We ran r²SCAN on Ac$_{2}$CuSbS$_{5}$ (space group Cmc2$_{1}$) and found that its Cu 3d electron count per atom (filled states) is 9.7, its centre of gravity of the occupied Cu 3d states with respect to the top of the valence band is -1.57 eV, its Ac 6d electron count per atom (filled states) is 1.8, its Ac 5f electron count per atom (filled states) is 0.4, its centre of gravity of the occupied Ac 5f states with respect to the top of the valence band is -2.78 eV and its Sb 5s electron count per atom (filled states) is 1.9. When KTeOF$_{3}$ (space group P2$_{1}$) is calculated with r²SCAN, the O 2p electron count per atom (filled states) is 5.0, the centre of gravity of the occupied O 2p states with respect to the top of the valence band is -0.81 eV, the F 2p electron count per atom (filled states) is 5.6 and the centre of gravity of the occupied F 2p states with respect to the top of the valence band is -2.88 eV. We ran r²SCAN on YMn2Ge2 (space group I4/mmm, No. 139) and found that its Ge 4p electron count per atom (filled states) is 3.4 and its barycentre of the filled part of the Ge 4p band referenced to the Fermi energy is -3.37 eV. When Ag$_{2}$Zn$_{7}$Ga$_{2}$ (space group C2/m) is calculated with r²SCAN, the Ga 4p electron count per atom (filled states) is 3.2 and the barycentre of the filled part of the Ga 4p band referenced to the Fermi energy is -3.84 eV. We ran r²SCAN on La$_{2}$Pd$_{6}$Si (space group P-3m1) and found that its La 5d electron count per atom (filled states) is 2.0, its barycentre of the filled part of the La 5d band referenced to the Fermi energy is -3.05 eV, its La 4f electron count per atom (filled states) is 0.2, its barycentre of the filled part of the La 4f band referenced to the Fermi energy is -2.63 eV, its Pd 4d electron count per atom (filled states) is 9.3 and its barycentre of the filled part of the Pd 4d band referenced to the Fermi energy is -3.32 eV. When C13H11NO3S (space group P-1) is calculated with r2SCAN+rVV10, the C 2p electron count per atom (filled states) is 2.8, the centre of gravity of the occupied C 2p states with respect to the top of the valence band is -4.90 eV, the H 1s electron count per atom (filled states) is 0.7, the centre of gravity of the occupied H 1s states with respect to the top of the valence band is -5.71 eV, the O 2p electron count per atom (filled states) is 4.3 and the centre of gravity of the occupied O 2p states with respect to the top of the valence band is -4.05 eV. When YIr2GeSi (space group P4/nmm) is calculated with r²SCAN, the Y 4d electron count per atom (filled states) is 2.0, the barycentre of the filled part of the Y 4d band referenced to the Fermi energy is -2.95 eV, the Ir 5d electron count per atom (filled states) is 8.1, the barycentre of the filled part of the Ir 5d band referenced to the Fermi energy is -3.38 eV, the Ge 4s electron count per atom (filled states) is 1.3 and the barycentre of the filled part of the Ge 4s band referenced to the Fermi energy is -9.65 eV. We ran r²SCAN on Ag2CuTeS4 (space group I-4) and found that its Te 5p electron count per atom (filled states) is 3.1, its S 3p electron count per atom (filled states) is 4.7 and its barycentre of the filled part of the S 3p band referenced to the Fermi energy is -3.59 eV.